DFT results

Crystal, Case, Functional, Remark, O 1s core-electron binding energy (CEBE) from the adsorbate-free substrate's vacuum level on a scale anchored to one measured line [eV], EB(O 1s) − EB(substrate O 1s) [eV]
amorphous SiO2 with 4.1 Si-CH3 per nm², "O atom (in C5H8O2; bonded to C, and to Si of the surface) of reacted acetylacetone (enol) (turned into C6H11O2 (with CH3 from the slab, on Si)), coverage 0.69 per nm²", HSE06 ΔSCF on r2SCAN+rVV10 geometries, "its lab check passed, but had no case like this; one small patch, and a learned potential made the glass; other products may be lower", 537.54, 0.26